Calculated properties

Within DFT (PBEsol), Br substituting for Se (site 1 of 2) in LaIr4Se8 (R-3m) (1 in 16) is found to have a substitution energy of -0.43 eV. Within hybrid DFT (HSE06), a (001)-oriented Au<sub>2</sub>NiSn<sub>4</sub> surface (C2/m, monoclinic) (5.8 Å thin film) is found to have a work function of 4.62 eV. The neutral V<sub>Fe</sub> defect in cadmium iron oxide (I4<sub>1</sub>/amd, tetragonal) (supercell of 28 atoms) was studied in TPSS (remark: doubtful: the run may have ended in a false, metastable or unconverged electronic or spin state), where its net spin moment of the cell equals 4 μB and its largest spin moment on one atom equals 3.860 μB. The Ta<sub>Cd</sub> defect in cadmium(II) telluride (site fraction 1/16) was studied in DFT (r2SCAN), where its lattice constant a equals 6.565 Å, its mean distance from the doped site to its 4 nearest neighbours equals 2.742 Å and its change in volume per atom equals 0.340 %. Within HISS+SOC, a (100) surface slab of Al<sub>2</sub>Au<sub>2</sub>Sr (film thickness ~9 Å, plane indexed on the ordered lattice, Ga replacing the outermost Al atoms) is found to have a density of states within about 0.2 eV of the Fermi level of 0.471 states/eV per atom. The neutral S<sub>In</sub> defect (site 2 of 2) in Ga<sub>2</sub>In<sub>2</sub>S<sub>3</sub>Se (R3m, rhombohedral) (supercell of 32 atoms) was studied in r2SCAN50 (remark: doubtful), where its calculated widest gap near the Fermi level equals 3.383 eV. Within MN15, the Hg<sub>Cd</sub> defect in CdMg<sub>2</sub>Se<sub>2</sub>Te (Cm, monoclinic) (site fraction 1/6) is found to have a calculated widest gap near the Fermi level of 3.812 eV and a calculated gap between filled and empty levels of 3.812 eV. a (110)-oriented BaZn<sub>2</sub> surface (Imma, orthorhombic) (10.5 Å thin film) was studied in DFT (r2SCAN), where its work function equals 2.72 eV. Within MACE-MPA-0 (machine-learned potential), Al<sub>2</sub>Co<sub>5</sub>Nb<sub>4</sub>Ni (Amm2, orthorhombic) is found to have a shear modulus (Hill average) of 72.37 GPa, a Young's modulus (Hill average) of 193.4 GPa, a highest zone-centre vibration of the computed cell of 413.5 cm⁻¹, a Poisson's ratio (Hill average) of 0.336, a longitudinal speed of sound in a polycrystal of 5.999 km/s and a transverse speed of sound in a polycrystal of 2.982 km/s. A neutral As-on-S antisite (site 4 of 4) in CuPbAsS3 (Pmn21) (24-atom cell, from the pure elements) was studied in DFT (PBEsol), where its formation energy equals 1.51 eV. Au<sub>2</sub>CTi<sub>2</sub> (R-3m, rhombohedral) was studied in r2SCAN+SOC (remark: doubtful: it includes the strain energy of another functional's geometry), where its formation energy equals -0.65 eV per atom. Within DFT (r2SCAN), the (100) surface of WTiO4 (P21212) (9.3 Å film) is found to have a surface energy of 1.24 J/m². Within hybrid DFT (HSE06), a (001) surface slab of Al<sub>3</sub>Ga<sub>2</sub>Zr (film thickness ~12 Å, plane indexed on the ordered lattice) is found to have a calculated band gap of 0.00 eV. a (001)-oriented La<sub>4</sub>Se<sub>5</sub>Y surface (I4/m, tetragonal) (11.9 Å thin film) was studied in r2SCAN+SOC, where its work function equals 2.36 eV. The Si<sub>Al</sub> defect in AlC<sub>2</sub>TiW<sub>2</sub> (P6<sub>3</sub>/mmc, hexagonal) (site fraction 1/8) was studied in GAM (remark: doubtful: it includes the strain energy of another functional's geometry), where its substitution energy equals 0.18 eV. The (11-20) surface of LaNiCu2 (R3m) (4.1 Å film) was studied in DFT (r2SCAN), where its calculated band gap equals 0.00 eV. Within DFT (r2SCAN), LaPdSb<sub>2</sub> (P4/nmm, tetragonal) is found to have a density of states within about 0.2 eV of the Fermi level of 0.629 states/eV per atom. Within MS-B86bl, a (010)-oriented Ag<sub>2</sub>CaF<sub>8</sub>Ge surface (Cmmm, orthorhombic) (7.6 Å thin film) is found to have an ionization energy of 6.23 eV. Within DFT (PBEsol), the neutral V<sub>O</sub> defect (next to 2 Cd, 1 Mg and 1 Zn) in CdMg<sub>2</sub>O<sub>4</sub>Zn (Cm, monoclinic) (32-atom supercell, referenced to the pure elements) is found to have a formation energy of 2.91 eV. Within PET-MAD-S 1.6 (machine-learned potential), a (11-20)-oriented C<sub>2</sub>SbSc<sub>4</sub>Te surface (P-6m2, hexagonal) (8.6 Å thin film) is found to have a surface energy of 1.32 J/m². Within r2SCAN+SOC, Cd substituting for Sn (site 1 of 3) in CaNb6Sn6 (P6/mmm) (1 in 12) is found to have a density of states within about 0.4 eV of the Fermi level of 0.578 states/eV per atom. A free-standing 2D crystal of NbS<sub>6</sub>SnW (Cm, monoclinic) (2 ML) was studied in r2SCAN+D3(BJ), where its calculated band gap equals 0.00 eV. Ag<sub>2</sub>BaIn<sub>2</sub>Mg (P-3m1, trigonal) was studied in DFT (r2SCAN), where its density of states within about 0.4 eV of the Fermi level equals 0.454 states/eV per atom. The Ga<sub>Al</sub> defect in AlCrFeW (F-43m, cubic) (site fraction 1/8) was studied in DFT (PBEsol), where its substitution energy equals 0.41 eV.